Computed values

Compound & Case & Theory & Remark & ¹¹⁵In quadrupolar coupling constant C_Q [MHz] \\
\hline
InGaZnO4 in a low-density amorphous state at 5.24 g/cm³ & In atom (bonded to 5 O; 2.59 Å from the defect) at interstitial H (charge -1; as a hydroxyl; nearest metals Zn at 2.5 Å, In at 2.5 Å, In at 2.6 Å, Zn at 2.6 Å and In at 3.6 Å) & LAK on r²SCAN geometries & such values missed their lab check, which had only other elements; a learned potential made the glass; metals trap two of the electrons, and in HSE06 such forms are almost never as stable as charge +1; includes a lasting rearrangement of the glass & 182 \\